Computed values

a (V_O + 2H) defect near the interface of orthorhombic Hf0.5Zr0.5O2(100) on an amorphous SiO2 layer (1.9 angstroms inside the SiO2 (amorphous) from interface 1) was studied in TASK (remark: one site in one model; the passivant doesn't stay bonded at the defect; the defect moves or rebonds away from this site; the same calculation in HSE06 missed its lab check), where its E(+4/+2) − E_v, orthorhombic Hf0.5Zr0.5O2 equals 1.57 eV.
Within HISS, H interstitial near the o-Hf0.5Zr0.5O2(100)/a-Al2O3 interface (orthorhombic Hf0.5Zr0.5O2, 6.5 Å from interface 1, O CN = 1 at q = +1, Hf CN = 1 and Zr CN = 1 at q = -1) (remark: one site in one model; its depth differs with its charge; the same calculation in HSE06 missed its lab check) is found to have an E(+1/-1) − E_v, orthorhombic Hf0.5Zr0.5O2 of 4.67 eV.